crystal, system, method, remark, average antimony Born charge along a [e], mean Sb BEC along b [e], average Born effective charge of Sb along the c axis [e], average zinc Born charge along a [e], mean Zn BEC along b [e], average Born effective charge of Zn along the c axis [e]
"TiO2:Zn,Sb (rutile, 4 Zn_Ti + 8 Sb_Ti in 12 f.u.)", "lowest-energy configuration found, zero stress, space group P42/mnm, axes of the ideal rutile cell with a ≤ b", PBEsol on r2SCAN+rVV10 geometries, not checked against measurements, 4.81, 4.81, 5.16, 2.39, 2.39, 2.65